DFT results

Compound  Space group  System  Functional  Calculated Eg [eV]
Sn2GeSi5  P-42m, #111  +3% uniaxial strain along [110]  HSE06  0.6
K2ThPbSeS3  Pm, #6  -  HSE06  2.5